At the r²SCAN level, Ge2 Ir2 Sr3 [Pbcm] shows a Sr 4d partial density of states at the Fermi level per eV per Sr atom of 0.26, an Ir 5d partial density of states at the Fermi level per eV per Ir atom of 0.45, a Ge 4s partial density of states at the Fermi level per eV per Ge atom of 0.014 and a Ge 4p partial density of states at the Fermi level per eV per Ge atom of 0.45. At the r2SCAN+rVV10 level, Mn1 Rb1 Se3 Zr1 [Cmcm] shows a nearest-neighbour bond length d(Mn–Se) of 2.45 Å, a nearest-neighbour bond length d(Zr–Se) of 2.75 Å and a nearest-neighbour bond length d(Rb–Se) of 3.40 Å. At the r²SCAN level, Am1 Eu1 O8 V2 [I-4m2] shows a nearest-neighbour bond length d(V–O) of 1.71 Å, a nearest-neighbour bond length d(Am–O) of 2.37 Å and a nearest-neighbour bond length d(Eu–O) of 2.38 Å. According to r2SCAN+rVV10, KCuZrTe2S [Cmcm] has a solar absorptance α_s (opaque) of 66 %, a VLT (10 nm film) of 35 %, a hyperbolic bandwidth of 0.00 eV and an interband ε_2 averaged over 800–2500 nm of 5.2. At the r²SCAN level, Cu2 Ni1 S4 Si1 [Fmm2] shows a Cu 3d partial density of states at the Fermi level per eV per Cu atom of 0.10, a Ni 3d partial density of states at the Fermi level per eV per Ni atom of 0.86, a Si 3p partial density of states at the Fermi level per eV per Si atom of 0.040 and a S 3p partial density of states at the Fermi level per eV per S atom of 0.087. At the r²SCAN level, β-BeCl2 shows a ΔE(VB1–VB2) of 0.00 eV. According to r2SCAN+rVV10, the 155Gd Mössbauer spectrum of CsGdHgSe3 [Cmcm] has a Gd isomer shift relative to the SmPd3 source of 0.55 mm/s, a signed quadrupole coupling constant (QCC) of Gd of 3.18 mm/s, an electric field gradient V_zz at Gd of 7.23 ×10²¹ V/m² and a Gd quadrupolar asymmetry parameter η_Q of 0.17. According to HSE06, Ba2 Cu1 F14 Mg1 V2 [C2/c] has a calculated energy band gap of 3.19 eV. According to HSE06, NaTl3Pu2Se6 [C2/m] has a calculated energy band gap of 0.81 eV. At the r2SCAN+U shifted to the HSE06 gap level, Fe1 O6 V2 [C2/m] shows a n(0) of 2.42, an electronic dielectric constant of 5.84, a real part of the complex refractive index at 589 nm of 2.64, a birefringence in the long-wavelength limit of 0.244, a birefringence (λ = 589 nm) of 0.340 and a direct absorption onset at α = 1 μm⁻¹ of 2.17 eV. At the r2SCAN+rVV10 level, Cr2 Se1 Te2 [R-3m] shows a bulk elastic modulus of 37 GPa. At the r²SCAN level, ordered Mg0.5Hg0.5S [P-4m2] shows a dE_g/dP of 44.4 meV/GPa, a calculated ∂E_g/∂(ln V) of -2.61 eV, a calculated dE_g^dir/d ln V of -2.61 eV and a bulk modulus of 58.8 GPa. At the HSE06 level, NaSeH [R3m] shows a calculated minimum direct band gap of 3.54 eV, a calculated SOC-corrected band gap of 3.41 eV and a calculated lowest direct bandgap including spin-orbit interaction of 3.41 eV. According to r2SCAN with spin–orbit coupling, C8H14F2O5 [P-1] has a r2SCAN band gap with spin-orbit coupling of 6.40 eV. At the r²SCAN level, Co1 Ga2 Mn1 Pt2 Ti2 [P-4m2] shows an enthalpy of formation of -0.65 eV atom⁻¹. At the r²SCAN level, As2 Ti6 Zn1 [P-62m] shows an electric field gradient V_zz at Zn of -1.80 ×10²¹ V/m², a Zn quadrupolar asymmetry parameter η_Q of 0.00, an abs(C_Q) for Zn of 5.32 MHz, a highest Zn NQR frequency of 1.60 MHz, an electric field gradient V_zz at As of 3.31 ×10²¹ V/m² and an As quadrupolar asymmetry parameter η_Q of 0.00. At the r²SCAN level, Ca3W3N5 [P-1] shows a product of resistivity and electron mean free path along the least favourable axis of 178 ×10⁻¹⁶ Ω m². According to r²SCAN, Sc4Co3Pt [Pmmm] has a 3d orbital population per Sc atom (occupied states) of 2.0, a mean energy of the filled scandium 3d states measured from the Fermi level of -1.93 eV, a 3d orbital population per Co atom (occupied states) of 7.9, a mean energy of the filled cobalt 3d states measured from the Fermi level of -1.74 eV, a 5d orbital population per Pt atom (occupied states) of 9.0 and a mean energy of the filled platinum 5d states measured from the Fermi level of -3.92 eV. According to r2SCAN+rVV10, Li1 Na1 Pa1 Te3 [Cmcm] has an abs(C_Q) for Li of 0.021 MHz and a highest Li NQR frequency of 0.011 MHz. At the r²SCAN level, Al3 Fe4 [I4/mmm] shows a product of resistivity and electron mean free path along the least favourable axis of 36.5 ×10⁻¹⁶ Ω m². According to r²SCAN, Mg3 Ru1 Y4 [P4/mmm] has a calculated energy band gap of 0.00 eV. At the HSE06 level, kieserite-type CoSO4·H2O shows a calculated minimum direct band gap of 4.90 eV. According to r²SCAN, Ca1 Ir2 Zn5 [Immm] has a product of resistivity and electron mean free path along the least favourable axis of 15.8 ×10⁻¹⁶ Ω m². At the r²SCAN level, Cu1 Pd2 Zn3 [P4/mmm] shows a hyperbolic bandwidth of 0.00 eV and an interband ε_2 averaged over 800–2500 nm of 31.